| Crystal | Symmetry | Case | Functional | Lattice constant a [Å] | Unit-cell edge length c [Å] | Mass density [g/cm^3] | Mean nearest-neighbour (NN) spacing [Å] | Shortest bond length from Zn to its first coordination sphere [Å] | Longest Zn bond length in the first coordination shell [Å] |
|---|---|---|---|---|---|---|---|---|---|
| tetragonal ordered Zn0.5Hg0.5Te | P-4m2 | +1% equibiaxial strain in (001) | PBEsol | 4.487 | 6.239 | 6.889 | 2.696 | 2.657 | 2.657 |